First-principles data

| crystal | space group | system | functional | remark | cleavage energy E_cl [J/m²] |
|---|---|---|---|---|---|
| Sb2Se3 | Pnma | isolated sheet, 1L | PBE+D3(BJ) | - | 0.55 |
| BiSbTe3 | R3m | isolated sheet, 3-layer slab | PBE+D3(BJ) | - | 0.46 |
| Bi3SbSe3Te3 | Pm | isolated sheet, 1L | PET-OMAD-S+D3(BJ) (machine-learned potential) | - | 0.68 |
| PbHgSeTe | P6_3mc | isolated sheet, 2-layer slab | PBE+D3(BJ) | - | 0.33 |
| Bi2Sb4Se3Te6 | C2/m | isolated sheet, 1L | PET-OMat-S+D3(BJ) (machine-learned potential) | - | 0.38 |
| SnZnSe2 | R3m | isolated sheet, 1L | MACE-MPA-0+D3(BJ) (machine-learned potential) | - | 0.40 |
| InSbSTe2 | R3m | isolated sheet, 2-layer slab | PET-OMat-S+D3(BJ) (machine-learned potential) | - | 0.42 |
| Bi3SbTe6 | Pm | isolated sheet, 2-layer slab | PBE+D3(BJ) | - | 0.45 |
| Hf2ZrTiS8 | P2/m | isolated sheet, 2-layer slab | PBE+D3(BJ) | - | 0.45 |
| SnO | Pmn21 | sheet, 2 layers | PET-OMAD-S+D3(BJ) (machine-learned potential) | - | 0.63 |
| WMoSSe3 | Pmn2_1 | isolated sheet, 3-layer slab | r²SCAN+D3(BJ) | - | 0.48 |
| Hf2ZrSe4Te2 | C2/m | sheet, 1 layer | PBE+D3(BJ) | - | 0.44 |
| PAsO4 | Pnma | isolated sheet, 1L | MACE-MPA-0+D3(BJ) (machine-learned potential) | doubtful: it relaxed to a cell whose proportions differ from the given one's by over 8% | 0.72 |
| Sn4S7Se | Cm | isolated sheet, 2-layer slab | MACE-MPA-0+D3(BJ) (machine-learned potential) | - | 0.35 |
| NbWN2Cl2 | Cm | isolated sheet, 1L | DFT-LDA | - | 0.41 |
| InGaS2 | P6_3mc | isolated sheet, 2-layer slab | rVV10 | - | 0.32 |
| BiSbSeTe2 | C2/m | isolated sheet, 1L | PBE+D4 | - | 0.44 |
| YGaSe3 | P3m1 | isolated sheet, 2-layer slab | PBE+D3(BJ) | - | 0.52 |
| O3I | P-1 | sheet, 2 layers | PBE+D3(BJ) | - | 0.31 |
| Pb2SnO3 | P2_1/m | isolated sheet, 1L | rev-vdW-DF2 | - | 0.32 |
| BiTaS4 | Cm | isolated sheet, 1L | PBE+D3(BJ) | - | 0.41 |
| MoReSe4 | Cm | isolated sheet, 2-layer slab | PBE+D3(BJ) | - | 0.61 |
| SnSb2Se2Te2 | R3m | isolated sheet, 2-layer slab | PBE+D3(BJ) | - | 0.52 |
| Sn3SeS5 | R3 | isolated sheet, 2-layer slab | PET-OMAD-S+D3(BJ) (machine-learned potential) | - | 0.54 |